DFT results

[TASK on r²SCAN geometries] GaSb (F-43m) with Zn on 1.56% of the Ga sites (2.7×10²⁰ cm⁻³), periodic array of neutral dopants, at the undoped r2SCAN+rVV10 lattice, no spin-orbit coupling (remark: not checked against measurements): Fermi level below the valence band edge = 0.173 eV, Fermi level below the conduction band edge = 1.060 eV
[TASK on r²SCAN geometries] Zn-doped Si3Ge (P-4m2, 6.25% of Ge sites substituted, 7.5×10²⁰ cm⁻³), ordered alloy, periodic array of neutral dopants, at the undoped r2SCAN lattice, no spin-orbit coupling (remark: not checked against measurements): Fermi level below the valence band edge (undoped host with as many holes in jellium) = 0.477 eV
[TASK on r²SCAN geometries] Si-doped AlSb (F-43m, 5.4×10²⁰ cm⁻³, 3.12% of Sb sites substituted), periodic array of neutral dopants, at the undoped r2SCAN+rVV10 lattice, no spin-orbit coupling (remark: not checked against measurements): Fermi level below the valence band edge (undoped host with as many holes in jellium) = 0.181 eV
[r²SCAN] Cd-doped InAlP2 (P-4m2, 3.12% of In sites substituted, 3.4×10²⁰ cm⁻³), ordered alloy, periodic array of neutral dopants, at the undoped r2SCAN lattice, no spin-orbit coupling (remark: not checked against measurements): Fermi level below the valence band edge = 0.131 eV, Fermi level below the conduction band edge = 2.010 eV
[HSE06 on r²SCAN geometries] AlSb (F-43m) with Zn on 6.25% of the Al sites (1.1×10²¹ cm⁻³), periodic array of neutral dopants, at the undoped r2SCAN+rVV10 lattice, no spin-orbit coupling (remark: not checked against measurements): Fermi level below the valence band edge = 0.264 eV, Fermi level below the conduction band edge = 1.940 eV
[TASK on r²SCAN geometries] Ge-doped InSb (F-43m, 2.3×10²⁰ cm⁻³, 1.56% of Sb sites substituted), periodic array of neutral dopants, at the undoped r2SCAN+rVV10 lattice, no spin-orbit coupling (remark: not checked against measurements): Fermi level below the valence band edge = 0.133 eV, Fermi level below the conduction band edge = 0.535 eV
[LAK on r²SCAN geometries] InAlP2:Cd (P-4m2, 12.5% of In sites, [Cd] = 1.4×10²¹ cm⁻³), ordered alloy, periodic array of neutral dopants, at the undoped r2SCAN lattice, no spin-orbit coupling (remark: not checked against measurements): Fermi level below the valence band edge (undoped host with as many holes in jellium) = 0.279 eV
[r²SCAN] Al-doped Si3Ge (P-4m2, 0.521% of Si sites substituted, 1.9×10²⁰ cm⁻³), ordered alloy, periodic array of neutral dopants, site beside 2 Si and 2 Ge, at the undoped r2SCAN lattice, site symmetry mm2, no spin-orbit coupling (remark: not checked against measurements; another form is close in energy, and other methods may prefer it): Fermi level below the valence band edge (undoped host with as many holes in rigid bands) = 0.124 eV, density of states at the Fermi level (undoped host with as many holes in rigid bands) = 2.6e+21 per eV per cm³
[LAK on r²SCAN geometries] bulk ZnTe (F-43m) in which Li substitutes for 6.25% of the Zn (N_Li = 1.1×10²¹ cm⁻³), periodic array of neutral dopants, at the undoped r2SCAN+rVV10 lattice, no spin-orbit coupling (remark: not checked against measurements): Fermi level below the valence band edge (undoped host with as many holes in jellium) = 0.251 eV
[TASK on r²SCAN geometries] Be-doped GaSb (F-43m, 2.7×10²⁰ cm⁻³, 1.56% of Ga sites substituted), periodic array of neutral dopants, at the undoped r2SCAN+rVV10 lattice, no spin-orbit coupling (remark: not checked against measurements): Fermi level below the valence band edge (undoped host with as many holes in rigid bands) = 0.175 eV, density of states at the Fermi level (undoped host with as many holes in rigid bands) = 2.5e+21 per eV per cm³
[TASK on r²SCAN geometries] Be_B-doped cubic BN (F-43m) at 1.56% B-site occupancy (1.3×10^21 cm^-3), periodic array of neutral dopants, at the undoped r2SCAN lattice, no spin-orbit coupling (remark: not checked against measurements): Fermi level below the valence band edge (undoped host with as many holes in jellium) = 0.207 eV
[LAK on r²SCAN geometries] Mg-doped GaP (F-43m, 7.7×10²⁰ cm⁻³, 3.12% of Ga sites substituted), periodic array of neutral dopants, at the undoped r2SCAN lattice, no spin-orbit coupling (remark: not checked against measurements): Fermi level below the valence band edge (undoped host with as many holes in rigid bands) = 0.208 eV, density of states at the Fermi level (undoped host with as many holes in rigid bands) = 5.7e+21 per eV per cm³
[HSE06 on r²SCAN geometries] bulk GaSb (F-43m) in which C substitutes for 6.25% of the Sb (N_C = 1.1×10²¹ cm⁻³), periodic array of neutral dopants, at the undoped r2SCAN+rVV10 lattice, no spin-orbit coupling (remark: not checked against measurements): Fermi level below the valence band edge = 0.327 eV, Fermi level below the conduction band edge = 0.676 eV
[r²SCAN] GaP (F-43m) with Be on 1.56% of the Ga sites (3.9×10²⁰ cm⁻³), periodic array of neutral dopants, at the undoped r2SCAN lattice, no spin-orbit coupling (remark: not checked against measurements): Fermi level below the valence band edge = 0.136 eV, Fermi level below the conduction band edge = 1.983 eV
[r²SCAN] Be-doped InSb (F-43m, 2.3×10²⁰ cm⁻³, 1.56% of In sites substituted), periodic array of neutral dopants, at the undoped r2SCAN+rVV10 lattice, no spin-orbit coupling (remark: not checked against measurements): Fermi level below the valence band edge (undoped host with as many holes in jellium) = 0.127 eV